Crystal & Symmetry & Functional & Result \\
\hline
K$_3$Y$_3$PaS$_8$ & R$\bar{3}$m, No. 166 & r2SCAN+rVV10 & E(VB) − E(VB−1) in the spin channel of the valence-band maximum 2.34 eV; energy separation between the spin-up and spin-down valence-band maxima 2.29 eV \\
Na$_2$SrMgBi$_2$ & Pmc2$_1$, No. 26 & r2SCAN+rVV10 shifted to the HSE06 gap & long-wavelength index of refraction 3.34; electronic dielectric constant 11.2; refractive index at 589 nm 4.15; long-wavelength birefringence 0.111; birefringence at 589 nm 0.201; direct absorption edge (α = 1 μm⁻¹) 0.70 eV \\